Relaxed structures from a DFT study of interstitial N at the Si core of the 90° Shockley partial in SiC (F-43m)

They can include metastable forms and reference structures, such as a clean host or a free molecule. Learned potentials proposed many of the starting structures, and made any amorphous part.

The defect in the dipole's cell (C288NSi288, net moment 1 μB), relaxed in r2SCAN:
577
Lattice="15.0888 -15.1411 0.0158 16.9147 15.1411 -0.0209 0 0 12.3218" pbc="T T T"
Si 17.462 -12.287 0.016
C 17.397 -10.4 0.013
Si 13.837 -9.779 0.009
Si 19.152 -9.75 0.016
C 8.443 -7.889 0.01
C 19.139 -7.875 0.012
Si 15.608 -7.255 0.007
Si 20.907 -7.258 0.014
C 15.644 -5.364 0.005
C 20.927 -5.383 0.013
Si 22.699 -4.786 0.026
Si 17.431 -4.735 0.006
C 22.752 -2.9 0.025
C 27.844 -2.916 0.007
C 17.537 -2.846 0.001
Si 2.869 -2.201 0.003
Si 14.029 -2.198 0.003
C 2.608 -0.312 0.023
C 14.279 -0.313 0.015
Si 0.807 0.32 -0.001
Si 16.084 0.322 -0.002
C 16.275 2.21 0.002
C 27.269 2.157 0.004
C 11.084 2.354 -0.005
Si 18.078 2.841 -0.003
Si 29.045 2.829 -0.007
Si 12.831 2.904 0.002
C 18.152 4.732 0.001
C 23.549 4.679 0.026
C 12.87 4.769 0.009
Si 25.352 5.327 0
Si 9.344 5.39 -0.006
Si 14.631 5.38 0.004
Si 19.949 5.352 0.004
C 9.339 7.244 0.002
C 19.965 7.25 0
C 14.636 7.257 0.007
Si 11.104 7.854 0.023
Si 16.4 7.887 -0.001
Si 21.754 7.882 0.002
C 11.081 9.716 0.049
C 16.361 9.774 -0.006
C 21.727 9.782 -0.011
Si 12.827 10.356 0.006
Si 18.125 10.406 -0.011
Si 10.932 0.505 0.09
Si 23.544 2.754 0.063
Si 24.522 -2.323 0.171
C 25.056 -0.5 0.605
Si 8.834 0.511 0.99
C 26.59 -0.493 1.315
C 9.407 -2.781 1.425
C 13.055 -12.936 1.545
C 14.74 -10.407 1.549
C 20.04 -10.385 1.546
C 11.129 -7.888 1.545
C 16.492 -7.886 1.548
Si 12.929 -7.255 1.546
C 12.965 -5.355 1.544
C 18.292 -5.371 1.547
C 7.546 -5.317 1.534
Si 9.366 -4.685 1.492
Si 14.771 -4.731 1.545
C 20.148 -2.87 1.542
C 3.814 -2.826 1.544
C 14.878 -2.839 1.546
Si 5.598 -2.173 1.544
Si 11.317 -2.16 1.521
Si 16.695 -2.206 1.539
C 22.17 -0.382 1.489
C 16.937 -0.32 1.526
Si 18.76 0.309 1.498
Si 30.175 0.311 1.51
C 3.272 2.222 1.537
C 13.636 2.22 1.549
C 18.96 2.198 1.529
C 8.466 2.297 1.464
Si 15.419 2.848 1.545
Si 20.794 2.802 1.533
Si 5.004 2.882 1.532
Si 10.205 2.952 1.528
C 15.493 4.736 1.544
C 20.845 4.706 1.541
C 26.244 4.665 1.536
C 10.221 4.799 1.542
Si 6.706 5.385 1.53
Si 11.991 5.384 1.548
Si 17.273 5.366 1.541
C 22.665 7.245 1.545
C 17.289 7.257 1.54
Si 13.748 7.874 1.549
Si 19.068 7.886 1.538
C 13.713 9.751 1.549
C 19.036 9.781 1.531
Si 15.462 10.395 1.535
Si 20.815 10.42 1.528
C 15.371 12.281 1.522
Si 17.11 12.929 1.52
C 16.89 14.82 1.517
Si 14.817 -12.297 1.55
Si 11.131 -9.805 1.55
Si 16.508 -9.773 1.551
C 21.779 -7.894 1.551
Si 18.262 -7.254 1.55
Si 23.546 -7.294 1.556
Si 7.543 -7.241 1.551
C 23.541 -5.446 1.562
Si 20.066 -4.755 1.55
Si 25.29 -4.837 1.627
Si 21.923 -2.272 1.555
Si 26.964 -2.329 1.554
C 5.316 -0.284 1.578
C 11.685 -0.289 1.603
Si 3.474 0.334 1.551
Si 13.463 0.328 1.57
Si 26.269 2.726 1.55
Si 22.653 5.324 1.564
C 11.989 7.246 1.56
C 25.262 -2.994 1.716
C 24.384 2.107 1.655
Si 23.919 0.232 1.868
C 8.924 -0.319 2.656
Si 8.554 -2.139 2.968
C 29.278 -0.336 3.009
Si 21.339 0.268 3.019
Si 27.402 0.265 2.962
C 15.722 -12.928 3.088
Si 17.473 -12.29 3.094
C 12.051 -10.422 3.087
C 17.4 -10.406 3.09
Si 13.835 -9.783 3.087
Si 19.156 -9.769 3.089
C 8.441 -7.887 3.092
C 13.823 -7.888 3.085
C 19.134 -7.894 3.088
Si 15.608 -7.257 3.086
Si 20.898 -7.278 3.088
Si 10.234 -7.23 3.083
C 15.645 -5.367 3.084
C 20.904 -5.42 3.089
C 10.252 -5.299 3.069
Si 22.669 -4.846 3.095
Si 6.64 -4.66 3.074
Si 12.077 -4.704 3.081
Si 17.431 -4.737 3.085
C 22.675 -3.02 3.091
C 27.848 -2.902 3.102
C 12.159 -2.809 3.086
C 17.534 -2.849 3.081
C 6.631 -2.72 3.057
Si 2.871 -2.203 3.083
Si 14.019 -2.192 3.086
Si 19.324 -2.224 3.079
C 2.636 -0.311 3.085
C 14.295 -0.31 3.1
C 19.545 -0.336 3.057
Si 0.83 0.321 3.069
Si 16.101 0.322 3.08
Si 6.058 0.432 3.128
Si 10.766 0.385 3.111
C 16.283 2.21 3.079
C 21.658 2.155 3.096
C 27.244 2.163 3.063
C 5.863 2.285 3.079
C 10.996 2.269 3.083
Si 18.085 2.839 3.074
Si 29.034 2.819 3.059
Si 7.614 2.88 3.052
Si 12.783 2.861 3.085
C 12.847 4.742 3.089
C 18.158 4.733 3.078
C 23.546 4.68 3.126
C 7.594 4.76 3.063
Si 25.352 5.326 3.084
Si 9.345 5.399 3.082
Si 14.619 5.365 3.084
Si 19.955 5.354 3.081
C 14.63 7.247 3.087
C 9.337 7.253 3.087
C 19.974 7.258 3.077
Si 11.108 7.85 3.106
Si 16.397 7.883 3.08
Si 21.767 7.897 3.08
C 11.09 9.702 3.131
C 16.36 9.771 3.075
C 21.754 9.814 3.068
Si 12.827 10.36 3.095
Si 18.124 10.405 3.07
C 18.028 12.295 3.06
Si 14.465 12.917 3.054
Si 23.533 2.756 3.184
Si 24.356 -2.347 3.268
N 7.708 0.04 3.45
C 23.843 -0.513 3.731
C 22.303 -0.502 4.405
C 26.733 -0.38 4.546
C 13.041 -12.939 4.62
Si 14.812 -12.301 4.625
C 14.737 -10.411 4.627
C 20.041 -10.379 4.633
Si 11.15 -9.78 4.627
Si 16.506 -9.776 4.628
C 11.14 -7.872 4.62
C 16.49 -7.889 4.627
C 21.781 -7.886 4.627
Si 18.26 -7.258 4.625
Si 23.548 -7.281 4.643
Si 7.544 -7.232 4.631
Si 12.935 -7.248 4.623
C 12.969 -5.351 4.618
C 18.287 -5.378 4.625
C 23.544 -5.427 4.648
C 7.545 -5.3 4.622
Si 20.06 -4.768 4.626
Si 14.773 -4.73 4.622
Si 9.353 -4.643 4.615
C 20.135 -2.894 4.622
C 3.82 -2.827 4.615
C 14.881 -2.841 4.621
C 9.376 -2.679 4.609
Si 21.905 -2.329 4.612
Si 26.959 -2.271 4.631
Si 5.6 -2.15 4.605
Si 16.695 -2.205 4.62
Si 11.296 -2.143 4.635
C 5.249 -0.268 4.648
C 16.934 -0.319 4.618
Si 3.458 0.336 4.631
Si 13.437 0.336 4.631
Si 18.739 0.314 4.602
Si 30.155 0.309 4.567
C 3.271 2.227 4.62
C 13.634 2.221 4.623
C 18.948 2.204 4.617
Si 15.421 2.847 4.618
Si 20.775 2.818 4.62
Si 26.34 2.807 4.635
Si 5.003 2.89 4.623
Si 10.217 2.964 4.634
C 15.494 4.735 4.623
C 20.839 4.719 4.626
C 26.28 4.711 4.619
C 10.229 4.81 4.624
Si 22.647 5.34 4.647
Si 6.708 5.391 4.605
Si 11.995 5.39 4.633
Si 17.275 5.365 4.619
C 11.993 7.25 4.643
C 17.29 7.256 4.619
C 22.664 7.257 4.626
Si 13.752 7.874 4.629
Si 19.071 7.886 4.617
C 13.719 9.747 4.628
C 19.039 9.781 4.61
Si 15.464 10.399 4.614
Si 20.818 10.422 4.607
C 15.371 12.288 4.6
Si 17.112 12.932 4.598
C 16.891 14.823 4.578
Si 25.3 -4.824 4.686
C 25.277 -2.973 4.74
C 11.602 -0.275 4.658
C 24.558 2.142 4.74
C 8.466 2.402 4.658
Si 8.542 0.579 4.841
Si 24.988 0.259 4.953
Si 21.512 0.259 6.048
C 10.266 -5.315 6.142
Si 8.312 -2.125 6.137
C 19.632 -0.339 6.102
C 29.362 -0.338 6.122
Si 27.568 0.264 6.079
C 21.69 2.157 6.137
C 18.035 12.3 6.141
Si 14.471 12.909 6.141
C 15.714 -12.927 6.166
Si 17.464 -12.286 6.17
C 12.056 -10.414 6.168
C 17.399 -10.399 6.168
Si 13.838 -9.778 6.168
Si 19.153 -9.748 6.165
C 8.443 -7.88 6.173
C 13.824 -7.883 6.165
C 19.14 -7.873 6.165
Si 15.609 -7.255 6.166
Si 20.908 -7.255 6.167
Si 10.239 -7.235 6.158
C 15.644 -5.364 6.165
C 20.928 -5.381 6.169
Si 22.7 -4.785 6.186
Si 6.601 -4.692 6.162
Si 12.087 -4.71 6.156
Si 17.432 -4.735 6.164
C 22.752 -2.899 6.186
C 27.846 -2.914 6.167
C 6.524 -2.798 6.158
C 12.187 -2.819 6.152
C 17.537 -2.846 6.161
Si 2.881 -2.197 6.163
Si 14.028 -2.194 6.158
Si 19.335 -2.222 6.153
C 2.634 -0.307 6.172
C 14.288 -0.312 6.157
Si 0.82 0.321 6.152
Si 16.088 0.323 6.15
Si 6.029 0.376 6.213
Si 10.86 0.51 6.234
C 16.277 2.212 6.159
C 27.269 2.158 6.164
C 5.879 2.268 6.171
C 11.076 2.358 6.168
Si 18.079 2.842 6.155
Si 23.544 2.756 6.225
Si 29.046 2.83 6.151
Si 12.829 2.9 6.167
Si 7.583 2.98 6.173
C 18.154 4.733 6.161
C 23.55 4.683 6.187
C 7.577 4.821 6.163
C 12.871 4.769 6.171
Si 25.352 5.332 6.162
Si 9.348 5.407 6.165
Si 14.633 5.38 6.166
Si 19.951 5.355 6.164
C 9.341 7.256 6.168
C 14.639 7.258 6.168
C 19.967 7.253 6.161
Si 11.107 7.861 6.185
Si 16.403 7.889 6.161
Si 21.757 7.888 6.164
C 11.082 9.721 6.211
C 16.365 9.777 6.155
C 21.732 9.791 6.152
Si 12.829 10.359 6.167
Si 18.129 10.41 6.15
Si 24.522 -2.322 6.331
C 7.764 -0.282 6.254
C 25.056 -0.498 6.766
C 26.591 -0.491 7.475
Si 8.785 0.536 7.506
C 9.412 -2.734 7.619
C 13.055 -12.935 7.703
Si 14.817 -12.296 7.708
C 14.741 -10.407 7.707
C 20.029 -10.359 7.702
Si 11.132 -9.803 7.708
Si 16.509 -9.772 7.709
C 11.13 -7.884 7.701
C 16.493 -7.885 7.707
C 21.773 -7.868 7.712
Si 12.93 -7.252 7.705
Si 18.263 -7.253 7.708
Si 23.545 -7.284 7.72
Si 7.545 -7.23 7.715
C 12.965 -5.351 7.702
C 18.292 -5.37 7.706
C 23.542 -5.438 7.725
C 7.55 -5.295 7.701
Si 20.067 -4.753 7.709
Si 9.367 -4.66 7.668
Si 14.771 -4.729 7.704
C 20.148 -2.869 7.702
C 3.82 -2.816 7.712
C 14.877 -2.836 7.704
Si 21.923 -2.271 7.716
Si 26.965 -2.327 7.715
Si 16.695 -2.205 7.699
Si 5.598 -2.136 7.721
Si 11.333 -2.146 7.678
C 22.17 -0.381 7.65
C 11.722 -0.288 7.718
C 16.935 -0.318 7.684
Si 3.457 0.343 7.727
Si 13.483 0.332 7.704
Si 18.759 0.31 7.659
Si 30.176 0.312 7.666
C 3.255 2.231 7.698
C 13.65 2.222 7.705
C 18.961 2.199 7.689
C 8.453 2.353 7.69
Si 26.27 2.727 7.71
Si 20.795 2.804 7.693
Si 4.975 2.914 7.691
Si 15.427 2.85 7.703
Si 10.211 2.957 7.705
C 15.497 4.738 7.705
C 20.847 4.709 7.702
C 26.245 4.667 7.696
C 10.224 4.806 7.711
Si 22.655 5.329 7.726
Si 6.691 5.422 7.693
Si 11.994 5.387 7.711
Si 17.276 5.368 7.702
C 11.991 7.249 7.721
C 17.292 7.259 7.702
C 22.668 7.253 7.706
Si 13.75 7.876 7.71
Si 19.072 7.891 7.699
C 13.715 9.752 7.71
C 19.04 9.786 7.694
Si 15.464 10.397 7.696
Si 20.82 10.43 7.691
C 15.372 12.282 7.681
Si 17.111 12.931 7.679
C 16.892 14.822 7.669
Si 25.292 -4.833 7.789
C 5.274 -0.254 7.777
C 24.384 2.108 7.816
C 25.263 -2.991 7.877
Si 23.919 0.233 8.029
C 9.137 -0.281 9.136
Si 27.402 0.265 9.121
C 15.712 -12.926 9.249
C 12.053 -10.423 9.245
Si 13.836 -9.783 9.247
C 13.825 -7.887 9.244
Si 15.609 -7.257 9.246
Si 10.238 -7.234 9.24
C 15.645 -5.366 9.244
C 10.259 -5.308 9.226
Si 12.081 -4.704 9.241
Si 17.431 -4.737 9.246
Si 6.652 -4.636 9.246
C 12.165 -2.803 9.247
C 17.533 -2.848 9.242
C 6.646 -2.661 9.242
Si 2.86 -2.199 9.244
Si 14.023 -2.19 9.246
Si 19.324 -2.224 9.24
Si 8.607 -2.107 9.193
C 2.603 -0.308 9.246
C 19.543 -0.336 9.218
C 29.28 -0.335 9.167
Si 0.813 0.322 9.23
Si 16.1 0.324 9.24
Si 21.338 0.268 9.18
C 11.025 2.242 9.235
C 16.287 2.212 9.239
C 27.245 2.163 9.223
C 5.817 2.362 9.239
Si 18.087 2.84 9.234
Si 29.035 2.818 9.218
Si 12.798 2.858 9.243
Si 7.569 2.973 9.214
C 12.85 4.739 9.249
C 18.16 4.735 9.239
C 7.576 4.821 9.226
Si 25.353 5.327 9.244
Si 9.343 5.408 9.245
Si 14.621 5.365 9.245
Si 19.957 5.357 9.242
C 14.63 7.246 9.247
C 19.978 7.264 9.239
Si 16.397 7.882 9.241
Si 21.772 7.905 9.242
C 16.359 9.77 9.236
C 21.763 9.829 9.231
Si 18.123 10.405 9.231
C 18.021 12.293 9.221
Si 14.465 12.917 9.214
Si 17.46 -12.285 9.256
C 17.394 -10.401 9.252
Si 19.148 -9.757 9.252
C 8.443 -7.886 9.251
C 19.131 -7.886 9.251
Si 20.893 -7.266 9.253
C 20.902 -5.411 9.252
Si 22.668 -4.842 9.257
C 22.675 -3.017 9.252
C 27.848 -2.901 9.262
C 14.29 -0.306 9.259
Si 10.895 0.352 9.26
C 21.657 2.156 9.257
Si 23.533 2.757 9.345
C 23.546 4.681 9.287
C 9.338 7.26 9.25
Si 11.108 7.852 9.267
C 11.091 9.703 9.292
Si 12.827 10.36 9.255
Si 24.356 -2.346 9.429
Si 5.997 0.508 9.354
C 23.843 -0.513 9.893
Si 8.088 0.515 10.402
C 22.303 -0.501 10.566
C 26.734 -0.38 10.707
Si 30.15 0.309 10.73
C 8.435 2.322 10.731
C 16.881 14.823 10.742
C 13.038 -12.939 10.782
Si 14.808 -12.301 10.789
C 14.735 -10.41 10.79
C 20.029 -10.362 10.803
Si 11.152 -9.785 10.786
Si 16.505 -9.775 10.793
C 11.142 -7.88 10.778
C 16.489 -7.888 10.79
C 21.776 -7.874 10.794
Si 18.259 -7.257 10.791
Si 23.546 -7.279 10.805
Si 7.544 -7.237 10.791
Si 12.936 -7.25 10.783
C 12.971 -5.352 10.778
C 18.287 -5.377 10.789
C 23.543 -5.425 10.81
C 7.55 -5.305 10.784
Si 20.059 -4.767 10.79
Si 25.3 -4.824 10.847
Si 9.368 -4.673 10.779
Si 14.774 -4.729 10.784
C 20.134 -2.893 10.785
C 3.803 -2.833 10.776
C 14.882 -2.839 10.783
C 9.409 -2.746 10.776
Si 21.905 -2.328 10.774
Si 26.959 -2.271 10.792
Si 11.305 -2.156 10.806
Si 16.695 -2.205 10.782
Si 5.571 -2.145 10.775
C 5.152 -0.281 10.82
C 11.62 -0.274 10.842
C 16.928 -0.318 10.783
Si 3.408 0.334 10.797
Si 13.452 0.338 10.805
Si 18.736 0.314 10.765
C 3.25 2.228 10.784
C 13.645 2.223 10.785
C 18.947 2.204 10.779
Si 15.427 2.847 10.78
Si 20.774 2.818 10.782
Si 26.34 2.806 10.796
Si 4.974 2.911 10.79
Si 10.196 2.906 10.768
C 15.496 4.736 10.784
C 20.839 4.718 10.787
C 26.281 4.709 10.779
C 10.215 4.772 10.777
Si 22.647 5.338 10.807
Si 6.695 5.409 10.774
Si 11.985 5.373 10.791
Si 17.276 5.365 10.78
C 11.987 7.238 10.802
C 17.29 7.255 10.78
C 22.664 7.256 10.787
Si 13.748 7.868 10.789
Si 19.069 7.885 10.779
C 13.715 9.742 10.789
C 19.035 9.778 10.771
Si 15.461 10.396 10.775
Si 20.813 10.42 10.769
C 15.367 12.285 10.761
Si 17.106 12.93 10.759
C 25.277 -2.973 10.901
C 24.558 2.141 10.901
Si 24.988 0.259 11.114
C 7.784 -0.307 12.059
Si 8.315 -2.157 12.238
Si 21.511 0.259 12.209
Si 27.567 0.263 12.242
C 15.711 -12.928 12.332
C 12.055 -10.416 12.331
C 13.823 -7.884 12.327
Si 10.243 -7.251 12.318
C 10.275 -5.347 12.301
Si 6.598 -4.707 12.322
Si 12.088 -4.719 12.32
C 6.518 -2.818 12.309
C 12.192 -2.824 12.321
Si 19.335 -2.222 12.316
C 19.631 -0.339 12.263
C 29.36 -0.339 12.286
Si 6.033 0.35 12.316
C 5.875 2.249 12.309
C 21.689 2.156 12.298
Si 7.587 2.937 12.28
C 7.579 4.791 12.302
C 18.026 12.296 12.301
Si 14.47 12.907 12.303
